DFT (r2SCAN) predicts that a Zr_Sr center (site 1 of 2) in Sr2IrZn [R3m, #160] (1 out of 14) has a lattice constant a of 4.337 Å, a lattice constant c of 23.72 Å, a mean distance from the doped site to its 6 nearest neighbours of 2.797 Å and a change in volume per atom of -1.642 %.